## Mg2AuZn (space group Cmcm)
r2SCAN meta-GGA results
C_abs/V of a small sphere in water (400–700 nm): 9.1 μm²/μm³
C_abs/V of a small sphere in water (700–1350 nm): 2.4 μm²/μm³

## triclinic Th(HSO₄)₂(SO₄) (space group #2)
HSE06 hybrid DFT results
calculated band-gap energy: 6.9 eV

## rhombohedral Tl₂SrCr₂O₈ (space group #166)
r2SCAN meta-GGA results
mh (∥ ab): 1.5 m_0
hole effective mass along the c axis: 2.5 m_0

## Sc6Pt2O (space group P21/c)
r2SCAN meta-GGA results
DOS(EF) (with SOC): 0.31 per eV per atom
cohesive energy Ec including the spin-orbit interaction: 5.52 eV/atom